Computed values

[r²SCAN] SrBiO2Cl(100) slab [Cmcm], 11.4 Å thin film: γ_surf = 1.0 J/m^2
[GGA-PBE] W2NiCuAl4 [P4/mmm], niobium at the tungsten position (next to 8 Al and 4 Cu), 25% Nb doping: density of states N(E) averaged over approximately EF ± 0.4 eV = 0.737 states/eV per atom
[r²SCAN] TiPtSe3Te, nanosheet (remark: doubtful: it includes the strain energy of another functional's geometry): enthalpy of formation = -0.7 eV atom⁻¹
[r2SCAN+rVV10] SnGe2Sb6S3Te9 [Cm], neutral tellurium monovacancy (site 6 of 6), 42 atoms per supercell: average nearest-neighbor outward relaxation at the defect site = -0.296 angstrom, largest displacement of a host atom = 0.579 angstrom
[r²SCAN] SrCu2Ga [R-3m], Cd substituting for Ga, 12.5% Cd: a-axis length = 4.275 angstrom, lattice constant c = 15.96 angstrom, average distance from the dopant site to its 6 nearest neighbors = 2.579 angstrom, relative change in mean atomic volume = 1.337 %
[r2SCAN+rVV10] SnGeSSe [Pm], neutral S-on-Se antisite (next to 2 Ge and 1 Sn), 32-atom cell: average nearest-neighbor outward relaxation at the defect site = -0.080 angstrom, largest displacement of a host atom = 0.090 angstrom
[LDA] Co5O8 [F-43m], copper at the cobalt position (4-fold site), 1 in every 10 substituted: M_tot per cell = 7.236 Bohr magnetons, maximum atom-resolved spin moment = 2.474 Bohr magnetons
[GGA-PBEsol] YSc2AlN4(010) slab [Cm], 4.7 Å thin film: γ_surf = 2.9 J/m^2
[LDA] germanium(IV) sulfide (GeS2), nanosheet: electron affinity = 3.8 eV
[PBEsol+D3] Sb4SeTe5 [C2/m], nanosheet, layer count 1 (remark: doubtful: it includes the strain energy of another functional's geometry): enthalpy of formation = -0.1 eV atom⁻¹
[HSE06@PBE] WMoTe4 [C2/m], nanosheet, 2 ML: computed smallest direct gap = 1.510 eV
[r²SCAN] HfIr3 [Pm-3m], neutral interstitial oxygen atom, 32 atoms per supercell: largest displacement of a host atom = 0.145 angstrom
[GGA-PBEsol] TcNi [P4/mmm]: computed band gap = 0.0 eV
[GGA-PBEsol] WMoSi4 [Cmmm]: a-axis length = 4.522 angstrom, unit cell dimension b = 7.822 angstrom, lattice constant c = 4.524 angstrom, volumetric mass density = 8.139 g/cm³, mean nearest-neighbor separation = 2.591 angstrom, minimum atomic pair distance r_min = 2.583 angstrom
[PET-OMat-S (machine-learned potential)] Pt3PdBi8 [R-3]: Hill shear modulus = 16.77 GPa, Young's modulus (Voigt–Reuss–Hill average) = 46.49 GPa, elastic constant C11 = 88.58 GPa, elastic constant C12 = 53.98 GPa, elastic constant C13 = 60.06 GPa, elastic constant C33 = 85.18 GPa
[revTPSS] chalcopyrite lithium indium telluride(110) slab, 13.8 Å thin film (remark: doubtful: it includes the strain energy of another functional's geometry): γ_surf = 0.3 J/m^2
[PBE+D3(BJ)] NiClI [R3m]: maximum atom-resolved spin moment = 1.316 Bohr magnetons
[MACE-MPA-0 (machine-learned potential)] NbMoSSe3 [P3m1], neutral Se vacancy (site 1 of 3), 24-atom cell, from the pure elements (remark: doubtful: it includes the strain energy of another functional's geometry): formation energy E_f = 2.3 eV
[GFN1-xTB (tight binding)] Si3CGe2 [P3m1], nitrogen at the carbon position, at a (0001) biaxial strain of +2.25% (ordered structure's axes), site fraction 1/4: density of states N(E) averaged over approximately EF ± 0.4 eV = 0.155 states/eV per atom
[GGA-PBEsol] InGaN2(11-20) slab [P3m1], 5.0 Å thin film (remark: doubtful: it includes the strain energy of another functional's geometry): γ_surf = 1.5 J/m^2
[GGA-PBE] In3PAs2(11-20) slab [P3m1], 4.3 Å thin film (remark: doubtful: it includes the strain energy of another functional's geometry): γ_surf = 0.4 J/m^2
[GGA-PBEsol] HgZn5Se6 [Pm], neutral selenium monovacancy (site 2 of 6), 24 atoms per supercell: computed largest Eg near the Fermi energy = 0.863 eV, computed HOMO-LUMO energy gap ΔEHL = 0.863 eV
[GGA-PBEsol] ScAlN2 [R-3m], silicon at the nitrogen position, 25% Si doping: computed HOMO-LUMO energy gap ΔEHL = 0.000 eV
[GGA-PBE] BiGaTa2Se8 [P2], nanosheet, 2 ML: computed band gap = 0.6 eV
[GGA-PBEsol] MgZnCd2O4 [Pm]: bulk modulus B = 117 GPa
[LDA] ZrTiSe3Te [Pm], nanosheet, 5 ML (remark: doubtful: differences from other cells or methods may come from unequal k-meshes, smearings or other settings): density of states N(E) averaged over approximately EF ± 0.2 eV = 0.278 states/eV per atom
[GGA-PBE] C14 HfOs2: mean atomic volume = 17 Å^3/atom
[GGA-PBEsol] RuCu [R-3m], (10-10) surface, 3.8 Å film: γ_surf = 2.6 J/m^2
[GGA-PBE] Al4Hf2C5 [C2/m], molybdenum at the hafnium position, 1 in every 6 substituted: substitution energy E_sub = 2.3 eV
[LDA] SnZnS2 [R3m], sheet, 2 layers (remark: doubtful): ionization energy = 5.7 eV
[PBE+D3(BJ)] BiSbSeTe2 [Pm] (remark: doubtful: the gap is so narrow that the bands may be crossed or inverted): computed band gap = 0.1 eV
[PET-OMat-S (machine-learned potential)] HfZr5N6(100) slab [C2/m], 13.8 Å thin film: γ_surf = 1.2 J/m^2